First-principles data

r²SCAN run on monoclinic Zn2Ag2Y3 (C2/m) finished: maximum ρλ over the transport axes = 37.9 ×10⁻¹⁶ Ω m²
r2SCAN+rVV10 run on triclinic Np2LiKCl8 (P-1) finished: electron density-of-states effective mass = 17 m_e, effective DOS N_c (T = 300 K) = 1.7e+21 cm⁻³, E(next same-spin CB) − E(lowest CB) = 0.00 eV, opposite-spin CB edge relative to the overall CB minimum = 0.79 eV, hole effective mass m_h* = 7.7 m_e, m_dh* = 5.6 m_e
HSE06 run on Cd2Zn2TeSe3 (C2) finished: computed bandgap = 1.78 eV
r²SCAN run on orthorhombic Sn6Ag6Ba (Immm) finished: absorption cross section per unit volume of a small sphere in water from 400 to 700 nm = 13 μm²/μm³, absorption cross section per unit volume of a small sphere in water from 700 to 1350 nm = 3.7 μm²/μm³
r²SCAN run on cubic CoFe12Ge3 (Pm-3m) finished: first-neighbor distance r(Fe–Fe) = 2.47 angstrom, minimum iron–germanium bond distance d_min = 2.51 angstrom, minimum iron–cobalt bond distance d_min = 2.52 angstrom
r²SCAN run on tetragonal PtPd2Ta (I4/mmm) finished: ω_p = 4.58 eV, Fermi-surface rms average of v_F = 5.75 ×10⁵ m/s, product of resistivity and mean free path = 14.7 ×10⁻¹⁶ Ω m², smallest principal plasma frequency = 4.13 eV, maximum Drude plasma frequency = 4.78 eV, resistivity–mean free path product along the best axis = 13.8 ×10⁻¹⁶ Ω m²
r²SCAN run on hexagonal BaVS3 (P63/mmc) finished: maximum ρλ over the transport axes = 135 ×10⁻¹⁶ Ω m², charge-current spin polarization P_j = 95 %
r²SCAN run on cubic PtFe4Zr (F-43m) finished: absorption cross section per unit volume of a small sphere in water from 400 to 700 nm = 14 μm²/μm³, absorption cross section per unit volume of a small sphere in water from 700 to 1350 nm = 3.4 μm²/μm³
r²SCAN run on tetragonal Ag2Pd5Sc (I4/mmm) finished: shear modulus G = 51.4 GPa, Young's modulus E = 138 GPa, lateral contraction ratio ν = 0.34, density ρ = 10.4 g cm⁻³, bulk modulus of elasticity = 147 GPa, universal anisotropy index (5G_V/G_R + K_V/K_R − 6) = 1.1
r²SCAN run on monoclinic AlZn2Cu8 (C2/m) finished: maximum ρλ over the transport axes = 9.06 ×10⁻¹⁶ Ω m²
r²SCAN run on NiIr5Ga4 (P4/mmm) finished: ω_p = 4.03 eV, Fermi-surface rms average of v_F = 4.96 ×10⁵ m/s, product of resistivity and mean free path = 18.9 ×10⁻¹⁶ Ω m², smallest principal plasma frequency = 3.07 eV, maximum Drude plasma frequency = 4.43 eV, resistivity–mean free path product along the best axis = 15.0 ×10⁻¹⁶ Ω m²
r2SCAN+rVV10 run on CsZn2Br5 (P21/m) finished: E_hull = 49 meV/atom, cohesive energy per atom = 2.70 eV/atom, density ρ = 4.31 g cm⁻³
r2SCAN+rVV10 run on monoclinic TaHfSe4 (C2/m) finished: density of electronic states at ε_F = 0.34 per eV per atom
r²SCAN run on orthorhombic Zn2Ir3Fe (Cmmm) finished: elastic stiffness constant C44 = 137 GPa, elastic stiffness constant C55 = 143 GPa, elastic stiffness constant C66 = 67.5 GPa
r²SCAN run on monoclinic Sn2NiLa8 (C2/m), tin-119 Mössbauer spectra finished: isomeric shift of Sn referred to CaSnO3 or SnO2 = 1.81 mm/s, quadrupole splitting (QS) at the Sn site = 0.47 mm/s, V_zz at the Sn nucleus = -5.29 ×10²¹ V/m², EFG asymmetry parameter η at the Sn site = 0.62
r²SCAN run on orthorhombic LiGe2N3 (Cmc21) finished: V_zz at the Li nucleus = -0.131 ×10²¹ V/m², EFG asymmetry parameter η at the Li site = 0.88, magnitude of C_Q(Li) = 0.127 MHz, highest nuclear quadrupole resonance frequency of lithium = 0.071 MHz, V_zz at the Ge nucleus = -8.24 ×10²¹ V/m², EFG asymmetry parameter η at the Ge site = 0.10